First-principles data

## Zr3Mg (Pm-3n)
DFT-PBEsol results
remark: without LO-TO splitting
highest zone-center phonon: 262 cm-1

## CaPtCdSn (Amm2), -3% biaxial strain in the (010) plane
DFT-PBEsol results
energy relative to the unstrained cell: 16.80 meV/atom
mean in-plane stress, positive in tension: -4.178 GPa

## trigonal Mg2SrN2 (P-3m1)
PET-OMat-S (machine-learned potential) results
lowest optical phonon at the zone centre (negative if imaginary): 132.9 cm⁻¹

## hexagonal La2SSe2 (P-6m2)
DFT-PBE results
elastic constant C13: 12.44 GPa
elastic constant C33: 109.2 GPa
elastic constant C44: 5.72 GPa
Poisson's ratio (Hill average): 0.397
longitudinal speed of sound in a polycrystal: 3.729 km/s
transverse speed of sound in a polycrystal: 1.539 km/s

## monoclinic BiHgO2 (C2/m)
PBE+D3 results
remark: doubtful
hole mass (harmonic mean over directions): 2.408 m_e

## Sc2InAlN4 (Pmmm), +1.5% biaxial strain in the (001) plane, other dimensions held
DFT-PBE results
mean distance to the nearest neighbour: 2.192 Å
shortest distance from N to its first shell of neighbours: 2.115 Å
longest distance from N to its first shell of neighbours: 2.379 Å

## orthorhombic SiPCl (Ima2)
PET-MAD-S 1.6+D3(BJ) (machine-learned potential) results
remark: doubtful: it relaxed to a cell whose proportions differ from the given one's by over 8%
volume: 25.7 Å³/atom

## In3GaTe4 (I-42m)
DFT (r2SCAN) results
calculated band gap: 0.17 eV

## ZrHf2Se6, 2D slab, +1.5% in-plane biaxial strain
DFT-PBEsol results
electron effective mass: 0.35 m_e

## monoclinic AlSc7N8 (C2/m)
r²SCAN0 results
calculated band gap: 2.05 eV

## WCr3O8 (Pm)
DFT-PBE results
calculated band gap: 0.00 eV

## orthorhombic Ti2SiGe (Pmmm), -0.8% uniaxial deformation along [100]
MACE-MPA-0 (machine-learned potential) results
volume: 15.4 Å³/atom

## VSnSe4 (P3m1)
PBE+D3(BJ) results
volume: 22.6 Å³/atom

## SiGa (I-4m2)
PW91 results
density of states within about 0.2 eV of the Fermi level: 0.455 states/eV per atom
mean Fermi velocity: 11.19 10⁵ m/s

## monoclinic Cr3KO8 (C2/m)
DFT (LDA) results
magnetic moment: 0.25 μB/atom

## tetragonal BeLiAs (P4/nmm), +0.75% (110) biaxial strain
DFT-PBE results
energy relative to the unstrained cell: 0.320 meV/atom
mean in-plane stress, positive in tension: 0.503 GPa

## tetragonal AlRuLa2O6 (P4/mmm), 12 GPa
DFT-PBEsol results
change in volume: -4.957 %

## Ba2BiVO6 (P4/mmm)
DFT-PBE results
density of states within about 0.2 eV of the Fermi level: 0.188 states/eV per atom

## trigonal Sn4Cu2NiPd (P-3m1), lattice fixed to that of PdNiAu2Sn4
DFT-PBE results
density of states within about 0.2 eV of the Fermi level: 0.416 states/eV per atom

## C14 Mn2Sc (P63/mmc)
DFT-PBEsol results
density: 6.426 g/cm³
mean distance to the nearest neighbour: 2.526 Å
lattice constant a: 4.827 Å
lattice constant c: 7.932 Å
mean distance from the Sc site to its 16 nearest neighbours: 2.864 Å
experiment: a = 5.03, c = 8.19 Å (MgZn2 type (C14))

## monoclinic SnAlCu3Ag3 (Pm), biaxially strained by +3.6% in the (001) plane, cell otherwise fixed
DFT (r2SCAN) results
mean distance to the nearest neighbour: 2.707 Å
shortest distance from Ag to its first shell of neighbours: 2.771 Å
longest distance from Ag to its first shell of neighbours: 3.102 Å

## MgNbSc2 (Pmm2), at 8 GPa
SCAN results
remark: doubtful: the average over energy may be far from the value at the Fermi level itself, and can even change the other way
density of states within about 0.2 eV of the Fermi level: 1.046 states/eV per atom

## MgCdSe2 (R3m)
DFT (LDA) results
volume: 26.9 Å³/atom

## rhombohedral AlBiO3 (R3m), +2.4% (0001) biaxial strain
DFT-PBEsol results
energy relative to the unstrained cell: 13.94 meV/atom
mean in-plane stress, positive in tension: 8.261 GPa

## tetragonal CSi9 (I-4m2)
GFN1-xTB (tight binding) results
bulk modulus: 103 GPa

## orthorhombic NiPtCoFe (Pmmm), -1% uniaxial deformation along [010]
DFT-PBEsol results
longest distance from Pt to its first shell of neighbours: 2.580 Å
mean transverse strain: 0.386 %

## trigonal MoV2TaCN3 (P3m1), +1.2% (0001) biaxial strain
DFT-PBEsol results
density of states at the Fermi level: 0.282 states/eV per atom

## triclinic Nb4AsP3 (P1)
DFT (LDA) results
energy relative to the C2 order: -3.764 meV/atom

## monoclinic Ti3HfO8 (C2/m)
GFN1-xTB (tight binding) results
hole mass (harmonic mean over directions): 0.793 m_e

## GeSi2O6 (C222)
DFT-PBE results
volume: 14.9 Å³/atom

## trigonal W3Ta2C2N3 (P3m1)
DFT-PBEsol results
volume: 10.4 Å³/atom

## trigonal Ag5Cr2O6 (P-31m)
PBE+U results
volume: 13.0 Å³/atom